Relaxed structures from a DFT study of the aqueous cleavage of the Ge-Si bond of GeH(OH)2-SiH3 (a cluster model of SiGe) by HF2⁻ with NH4⁺; 3 further explicit waters, its parts already together

They can include metastable forms and fragments. Learned potentials proposed many of the starting structures.

The reactants' complex (2 F, 1 Ge, 17 H, 1 N, 5 O and 1 Si atoms, singlet), relaxed in B3LYP-D4 in a continuum of water:
27
pbc="F F F"
O -0.013 1.966 0.635
Ge -0.428 1.81 -1.131
O -0.174 0.056 -1.556
Si -2.717 2.419 -1.525
F 0.354 -2.304 1.498
F -1.433 -1.472 0.341
N 1.94 0.021 1.281
O 1.987 -3.392 -0.388
O 2.449 -0.817 -1.405
O -2.038 0.645 1.931
H 2.358 -1.762 -1.145
H 0.7 2.54 -1.87
H -0.682 -0.531 -0.951
H -2.967 3.775 -0.978
H -3.595 1.43 -0.853
H -2.969 2.409 -2.987
H -0.546 -1.906 0.924
H 1.271 0.813 1.142
H 1.414 -0.815 1.595
H 2.359 -0.209 0.354
H 2.664 0.271 1.96
H 1.414 -3.079 0.347
H 2.757 -3.791 0.045
H -2.927 0.985 1.749
H 1.521 -0.517 -1.555
H -1.943 -0.148 1.356
H -0.754 1.603 1.184

The products' complex (2 F, 1 Ge, 17 H, 1 N, 5 O and 1 Si atoms, singlet), relaxed in B3LYP-D4 in a continuum of water:
27
pbc="F F F"
O 2.047 -0.29 0.744
Ge 1.617 -1.901 0.023
O 0.201 -1.896 -1.117
Si 0.656 1.594 -2.987
F 2.784 -1.566 -1.429
F 0.385 -2.12 1.449
N -0.12 1.505 1.007
O -1.761 -0.049 -0.717
O -1.605 0.9 3.386
O -2.142 -1.261 1.794
H 0.727 0.894 0.966
H 2.346 -3.186 0.406
H 2.714 0.139 0.184
H 0.418 0.196 -3.42
H 1.326 1.599 -1.666
H 1.525 2.275 -3.98
H -0.637 2.315 -2.892
H -0.79 1.156 0.293
H -0.567 1.427 1.945
H 0.136 2.476 0.812
H 0.529 -1.782 -2.024
H -1.076 -0.73 -0.941
H -2.279 0.091 -1.523
H -1.854 0.068 2.905
H -1.077 0.604 4.143
H -2.266 -0.817 0.929
H -1.237 -1.637 1.712

An intermediate (2 F, 1 Ge, 17 H, 1 N, 5 O and 1 Si atoms, singlet), relaxed in B3LYP-D4 in a continuum of water:
27
pbc="F F F"
O 0.733 -0.397 1.568
Ge 1.376 -1.241 0.069
O -0.24 -2.426 0.249
Si 0.725 -0.473 -2.104
F 2.87 0.095 0.134
F -0.88 -3.197 2.433
N -1.629 0.999 1.023
O -2.603 -1.233 -0.47
O -0.508 3.116 -0.502
O 2.183 2.617 -0.29
H 1.38 0.276 1.832
H 2.379 -2.368 0.363
H -0.141 -3.212 -0.312
H 0.25 -1.631 -2.904
H 1.857 0.177 -2.809
H -0.387 0.497 -1.96
H -0.589 -2.866 1.498
H -2.174 0.316 0.458
H -1.325 1.808 0.435
H -2.186 1.325 1.817
H -0.769 0.5 1.354
H -1.78 -1.726 -0.22
H -3.331 -1.747 -0.091
H -0.718 3.031 -1.444
H 0.461 2.922 -0.44
H 2.464 1.687 -0.101
H 2.582 3.151 0.413

An intermediate (2 F, 1 Ge, 17 H, 1 N, 5 O and 1 Si atoms, singlet), relaxed in B3LYP-D4 in a continuum of water:
27
pbc="F F F"
O -0.607 1.018 -1.477
Ge -2.256 0.377 -1.424
O -3.156 1.206 -0.151
Si 1.604 -0.863 -2.875
F -2.059 -1.32 -0.843
F 2.415 1.626 1.236
N 1.987 -1.094 0.858
O -1.637 1.088 2.144
O -0.742 -1.434 1.591
O 0.237 2.361 0.677
H -0.029 1.9 -0.168
H -3.044 0.299 -2.719
H -2.668 1.221 0.712
H 2.767 -0.333 -3.702
H 2.441 -1.707 -1.907
H 1.196 -2.006 -3.796
H -0.953 -2.201 2.146
H 2.23 -0.094 1.022
H 0.997 -1.264 1.145
H 2.096 -1.308 -0.147
H 2.615 -1.697 1.4
H -1.967 1.254 3.04
H -1.339 0.145 2.118
H 0.087 0.417 -1.966
H -1.238 -1.565 0.757
H 1.424 1.972 0.987
H -0.403 2 1.343
